First-principles data

| crystal | system | method | W spin population |
|---|---|---|---|
| aqueous [WO(C2H4NO2)(OH)2(H2O)] | distorted octahedral, doublet, ligand bound by 1 amine N and 1 carboxyl O; ligand, in any protonation state: glycinate | ωB97M-V/SMD//B3LYP-D4 with no outer waters | 0.95 |